Calculated properties

compound & symmetry & method & result \\
\hline
Li2MnO2F & P-1, #2 & r2SCAN+U & energy above hull 20 meV/atom; density 3.74 g/cm³ \\
Li4ZrNbTe2O12 & P1, #1 & r2SCAN meta-GGA & mean Bader charge (Li) 0.90 e; mean Bader charge (Zr) 2.70 e; mean Bader charge (Nb) 2.82 e; mean Bader charge (Te) 3.24 e; mean Bader charge (O) -1.30 e \\
Cu2NpCl6 & P2_1/c, #14 & r2SCAN+U+rVV10 & net moment 0.3 μB per atom \\
C14H15N5O6 & Pc, #7 & r2SCAN+rVV10 shifted to the HSE06 gap & calculated onset above band gap 0.09 eV; onset of direct absorption at 10 per μm 2.70 eV; direct absorption at 589 nm 0.00 per μm; efficiency of an ideal solar cell 0.5 μm thick by direct absorption 7.8 % \\
La2Zn2Al & C2/m, #12 & r2SCAN meta-GGA & elastic constant (C44) 40.7 GPa; elastic constant (C55) 8.3 GPa; elastic constant (C66) 24.6 GPa; elastic constant (C15) -5.9 GPa; elastic constant (C25) 0.8 GPa; elastic constant (C35) -1.0 GPa \\
La2SeS & P4/mmm, #123 & r2SCAN+rVV10 & interband ε2 (0.5 eV) 8.7; interband ε2 (0.75 eV) 4.7; interband ε2 (1 eV) 2.8; interband ε2 (1.25 eV) 2.0; interband ε2 (1.5 eV) 2.0; interband ε2 (2 eV) 1.8 \\
Tl2CeP2S7 & P2_1/c, #14 & r2SCAN+rVV10 & distance to the next valence band of its spin 0.00 eV; distance to the valence top of the other spin 1.15 eV \\
Y8AsP3Se4 & R-3m, #166 & r2SCAN meta-GGA & volume 24 Å³ per atom \\
SrIn2Ge2 & P-3m1, #164 & r2SCAN meta-GGA & nearest neighbours (In–Ge) 2.73 Å; nearest neighbours (Sr–Ge) 3.24 Å \\
Hf5Si4 & P6_3/mcm, #193 & r2SCAN meta-GGA & plasma frequency 3.28 eV; rms Fermi velocity 4.59 ×10⁵ m/s; resistivity times mean free path 22.2 ×10⁻¹⁶ Ω m²; lowest plasma frequency 2.55 eV; highest plasma frequency 4.38 eV; resistivity times mean free path along best axis 13.8 ×10⁻¹⁶ Ω m² \\
Sr3Ga4Sn4 & Immm, #71 & r2SCAN meta-GGA & electrons per atom (filled shells, Ga 4s) 1.2; band centre from the Fermi level (filled shells, Ga 4s) -7.20 eV; electrons per atom (filled shells, Ga 4p) 2.5; band centre from the Fermi level (filled shells, Ga 4p) -3.45 eV; electrons per atom (filled shells, Sn 5s) 1.4; band centre from the Fermi level (filled shells, Sn 5s) -7.70 eV \\
Sc(SO4)Cl & P4/nmm, #129 & r2SCAN meta-GGA & volume 15 Å³ per atom \\
CaTi2S4 & C2/m & r2SCAN meta-GGA & plasma frequency 0.86 eV; rms Fermi velocity 1.69 ×10⁵ m/s; resistivity times mean free path 122 ×10⁻¹⁶ Ω m²; lowest plasma frequency 0.70 eV; highest plasma frequency 0.98 eV; resistivity times mean free path along best axis 101 ×10⁻¹⁶ Ω m² \\
HgCdO2 & R-3m & r2SCAN meta-GGA & mean electron mass 0.34 electron masses \\
NiPd14Au & Amm2, #38 & r2SCAN meta-GGA & plasma frequency 4.59 eV; rms Fermi velocity 3.39 ×10⁵ m/s; resistivity times mean free path 10.4 ×10⁻¹⁶ Ω m²; lowest plasma frequency 3.71 eV; highest plasma frequency 5.03 eV; resistivity times mean free path along best axis 8.62 ×10⁻¹⁶ Ω m² \\
Tm2Pd2In & P4/mbm, #127 & r2SCAN meta-GGA & electrons per atom (filled shells, In 5p) 2.3; band centre from the Fermi level (filled shells, In 5p) -2.34 eV \\
K3FeS3 & P2_1/c, #14 & r2SCAN+rVV10 & electron mass (at 16° from a) 40 m_e \\
C18H18ClNO & P-1 & r2SCAN+rVV10 & electron density of states mass 4.2 m_e; effective density of conduction states at 300 K 2.2e+20 per cm³; distance to the next conduction band 0.08 eV; hole mass 44 m_e; hole density of states mass 11 m_e; effective density of valence states at 300 K 8.6e+20 per cm³ \\
Sr2Rh4PtSn3 & P-4m2, #115 & r2SCAN meta-GGA & width of hyperbolic range 0.00 eV; mean interband ε2 from 800 to 2500 nm 39 \\
Na2NiH4 & I4/mmm, #139 & r2SCAN meta-GGA & calculated band gap 1.4 eV \\
ScTi2N2 & Immm & r2SCAN meta-GGA & elastic constant (C11) 378 GPa; elastic constant (C12) 85.6 GPa; elastic constant (C13) 84.2 GPa; elastic constant (C22) 473 GPa; elastic constant (C23) 99.1 GPa; elastic constant (C33) 278 GPa \\
C16H12N6O2 & P2_1/c, #14 & HSE06 hybrid DFT & calculated least direct gap 4.51 eV; calculated band gap with spin-orbit coupling 4.28 eV \\
Y6Co2Ru & Immm, #71 & r2SCAN meta-GGA & resistivity times mean free path along worst axis 49.9 ×10⁻¹⁶ Ω m²; spin polarisation of current -4 % \\
Ta2PdPt6 & C2/m & r2SCAN meta-GGA & unscreened plasma energy of free electrons 3.26 eV; least unscreened plasma energy over polarisations 2.99 eV; sunlight absorbed by an opaque piece 40 %; daylight through a 10 nm film 16 %; width of hyperbolic range 0.00 eV; mean interband ε2 from 800 to 2500 nm 47 \\
Ba2ZnAsN & P21/m & r2SCAN+rVV10 & shear modulus 25.9 GPa; Young's modulus 66.0 GPa; Poisson ratio 0.27; density 5.54 g/cm³; hydrostatic bulk modulus 48.2 GPa; universal anisotropy index 0.37 \\
V2CrRu & P4/mmm, #123 & r2SCAN meta-GGA & interband ε2 (0.5 eV) 63; interband ε2 (0.75 eV) 32; interband ε2 (1 eV) 26; interband ε2 (1.25 eV) 30; interband ε2 (1.5 eV) 30; interband ε2 (2 eV) 39 \\
Rb2CuF5 & P4/mmm, #123 & r2SCAN meta-GGA & nearest neighbours (Cu–F) 1.88 Å; nearest neighbours (Rb–F) 2.92 Å \\
Sr3InGaSi2 & Imm2, #44 & r2SCAN meta-GGA & states at the Fermi level 0.27 per eV per atom \\
Rb4LiF6 & Cc, #9 & r2SCAN meta-GGA & nearest neighbours (Li–F) 1.81 Å; nearest neighbours (F–F) 2.01 Å; nearest neighbours (Rb–F) 2.65 Å \\
MoNi4Ru & Cmcm, #63 & r2SCAN meta-GGA & site moments (Mo) -0.03 μB; site moments (Ru) 0.09 μB \\
Sc3ZrCu4 & P4/mmm, #123 & r2SCAN meta-GGA & resistivity times mean free path along worst axis 16.0 ×10⁻¹⁶ Ω m²; spin polarisation of current -27 % \\
potassium tetrabromoplatinate(II) (K2PtBr4) & P4/mmm, #123 & HSE06 hybrid DFT & calculated least direct gap 2.79 eV; calculated band gap with spin-orbit coupling 2.53 eV; calculated least direct gap with spin-orbit coupling 2.53 eV \\